Compound & Case & Method & Remark & Result \\
\hline
gaseous Zn(C17H32N3)2 (C17H32N3 has SMILES CCN(CC)C(=NC1CCCCC1)[N-]C1CCCCC1) & from the crystalline phase in P21/c with Z$_{prim}$ = 4 & rev-vdW-DF2 & - & dipole moment 0.58 D; Zn-N bond length (avg.) 2.039 Å \\
gaseous Fe(cod) & name: (1,5-cyclooctadiene)iron & ωB97M-V without VV10//ωB97X-D3(BJ) & spin-contaminated & dipole moment 1.39 D \\
gaseous RhH2(OH)(PF3)3 & - & ωB97X-D3(BJ) & a species has a lower, rearranged form & dipole moment 1.78 D \\
gaseous VEt3(OH) & name: triethyl(hydroxo)vanadium & ωB97M-V without VV10//ωB97X-D3(BJ) & - & dipole moment 0.93 D \\
gaseous Ir(CH3O)2F4 & - & ωB97X-D3(BJ) & - & dipole moment 2.69 D \\
gaseous CoH(CH3O)(CO)3 & - & ωB97X-D3(BJ) & - & dipole moment 1.83 D \\
gaseous Hf(OSiH2OSiH2OSiH2OSiH2(cyclo[CHCHCHCHCH]))(CH3)2Cp & - & ωB97X-D3(BJ) & - & dipole moment 1.87 D \\
gaseous InH2(CH3) & - & ωB97X-D3(BJ) & - & dipole moment 0.74 D \\